GGA-PBEsol run on SiO2 (amorphous, surface OH: 4.1 nm⁻²), band of the antisymmetric deformation of CH3 bonded to C (mixed with the antisymmetric deformation of CH3 bonded to N; scissor of CH2 bonded to C and N; 5 modes per cell) at the reacting site before the step (O)2Hf(NEtMe)2* + H2O → (O)2Hf(NEtMe)(OH)* + HNEtMe (earlier: Hf(NEtMe)4 binds at O-H and loses NEtMe as HNEtMe, then the grafted group loses NEtMe as HNEtMe to another O-H), A_cell = 1.5 nm² (remark: such values missed their lab check in r2SCAN+rVV10; one small patch, and a learned potential made the glass) finished: harmonic vibrational frequency (intensity-weighted average) = 1421 cm⁻¹